Computed values

wurtzite GaN with Sc on 41.7% of the cation sites ((0001) film at +1% biaxial strain, one quasi-random Ga28Sc20N48 cell) was studied in LDA (remark: the same calculation in HSE06 missed its lab check), where its calculated VBM–CBM gap (counting any defect levels) equals 2.60 eV.
tetragonal (P42/nmc) HfO2 with Zr on 75% of the cation sites (stress-free, one quasi-random Zr24Hf8O64 cell) was studied in r²SCAN+rVV10, where its calculated VBM–CBM gap (counting any defect levels) equals 4.70 eV.
a stack of α-In2Se3-type In2S3 (fourfold side up), α-In2Se3-type In2S3 (fourfold side down) and α-In2Se3-type In2S3 (fourfold side down) (bottom to top) in AcBbA BcCaB CaAbC stacking (stacking listed bottom to top, anions in uppercase) was studied in HSE06 on r²SCAN+rVV10 geometries (remark: not checked against measurements), where its calculated VBM–CBM gap equals 0.16 eV.
Within HSE06 on r²SCAN+rVV10 geometries, AlN in the flat-layer P6_3/mmc-type hexagonal structure (planarity imposed), with Zn on 12.5% and Hf on 12.5% of cation sites (zero pressure, one Al₃₆Zn₆Hf₆N₄₈ SQS) (remark: this method missed its lab check) is found to have a calculated VBM–CBM gap (counting any defect levels) of 2.47 eV.
polar orthorhombic (Pca21) HfO2 with Sc on 12.5% of the cation sites and compensating vacancies on 3.12% of the O sites (stress-free, one quasi-random Hf28Sc4O62 cell, uniform polarization reversal with oxygen crossing the cation planes, through Pbcm) was studied in HSE06 on r²SCAN+rVV10 geometries, where its calculated VBM–CBM gap (at the transition state) equals 5.20 eV.
Within HSE06 on r²SCAN+rVV10 geometries, antipolar orthorhombic (Pbca) HfO2 with Co on 9.38% of the cation sites and compensating vacancies on 4.69% of the O sites (stress-free, one quasi-random Hf29Co3O61 cell) (remark: not checked against measurements) is found to have a calculated VBM–CBM gap (counting any defect levels) of 4.08 eV.
Within LDA, Al₀.₈₃Sc₀.₁₇N in the NaCl (B1) structure containing 4.17% lanthanum on the metal sites (zero pressure, one Al₃₈Sc₈La₂N₄₈ SQS) (remark: the same calculation in HSE06 missed its lab check) is found to have a calculated VBM–CBM gap (counting any defect levels) of 1.51 eV.
tetragonal (P42/nmc) ZrO2 with In on 3.12% of the cation sites and Nb on 3.12% of the cation sites (stress-free, one quasi-random Zr30InNbO64 cell) was studied in GGA-PBEsol (remark: not checked against measurements), where its calculated VBM–CBM gap (counting any defect levels) equals 3.44 eV.
Within LDA, monoclinic HfO₂ (P21/c) with Sc on 6.25% of its metal sites, 1.56% of its O sites vacant as charge compensation and an extra 1.56% vacant without it (zero pressure, one Hf₃₀Sc₂O₆₂ SQS) (remark: not checked against measurements) is found to have a calculated VBM–CBM gap (counting any defect levels) of 1.62 eV.
Within r²SCAN+rVV10, rutile-phase TiO₂ ((110) film strained 25% of the way to the lattice of RuO2, space group Cmmm) (remark: not checked against measurements; its symmetry isn't settled) is found to have a calculated VBM–CBM gap of 2.18 eV.
Within GGA-PBEsol, wurtzite-type Al₀.₆₇Sc₀.₃₃N containing 2.08 at.% substitutional phosphorus on an anion basis (zero pressure, one Al₃₂Sc₁₆PN₄₇ SQS) (remark: the same calculation in HSE06 missed its lab check) is found to have a calculated VBM–CBM gap (counting any defect levels) of 2.62 eV.
lanthanum and aluminum co-doped monoclinic HfO₂ (P21/c) on 3.12% and 3.12% of cation sites respectively, with 1.56% of O sites vacant for charge compensation (zero pressure, one Hf₃₀LaAlO₆₃ SQS) was studied in HSE06 (remark: not checked against measurements), where its calculated VBM–CBM gap (counting any defect levels) equals 5.11 eV.
HfO₂ with the monoclinic P21/c structure and 6.25% cationic substitution by Ti (epitaxial constraint: polar phase (111), biaxial strain 0%, orientation of lowest energy for this phase, 1 SQS, Hf₃₀Ti₂O₆₄) was studied in r²SCAN (remark: not checked against measurements; the monoclinic phase is strongly distorted), where its calculated VBM–CBM gap (counting any defect levels) equals 3.66 eV.
w-Al₀.₇₅Sc₀.₂₅N with Be at 18.8% of the metal sites and charge-balancing vacancies at 6.25% of the N sites (zero pressure, one Al₂₇Sc₁₂Be₉N₄₅ SQS) was studied in LDA (remark: the same calculation in HSE06 missed its lab check), where its calculated VBM–CBM gap (counting any defect levels) equals 1.97 eV.
Within GGA-PBEsol, the polar Pca2₁ phase of HfO₂ with 3.12 cat.% Gd and F on 1.56% of anion sites (zero pressure, one Hf₃₁GdO₆₃F SQS) (remark: not checked against measurements; 4f levels left out) is found to have a calculated VBM–CBM gap (counting any defect levels) of 4.35 eV.
wurtzite-structure AlN containing 25 at.% magnesium and 8.33 at.% tungsten relative to total cations (zero pressure, one Al₃₂Mg₁₂W₄N₄₈ SQS) was studied in GGA-PBEsol (remark: the same calculation in HSE06 missed its lab check), where its calculated VBM–CBM gap (counting any defect levels) equals 0.49 eV.